Computed values

Compound & Symmetry & Method & Remark & Energy relative to the P4/nmm phase [meV per atom] \\
\hline
V2Pd & Fmmm, #69 & rSCAN & doubtful: it includes the strain energy of another functional's geometry & 38.96 \\